First-principles data

crystal, system, method, remark, infrared intensity per cell for polarization perpendicular to the surface [km/mol]
adsorbate-free Si(001)-(2x1), "band of the scissor of SiH2 bonded to Si (mixed with the scissor of SiH2 bonded to Ge and Si; one mode per cell) at the reacting site after the step Si2H6(g) → Si2H5* + H* (at the two atoms of one dimer (bare Si and bare Ge)), cell area 2.4 nm²", rev-vdW-DF2, not checked against measurements; the product may have lower forms, 0.9
α-cristobalite SiO2(101) slab bearing 4.9 single silanols (≡Si-OH) per square nanometer of surface, "band of the bend of CH bonded to two C and Ru (mixed with the C-C stretch of CH bonded to two C and Ru; the highest in wavenumber of 5 such; 2 modes per cell) at the reacting site after the step O-H* + RuCp2 → O-Ru(C5H5)* + CpH, cell area 1.6 nm²", r2SCAN+rVV10, not checked against measurements; the product may have lower forms, 0.7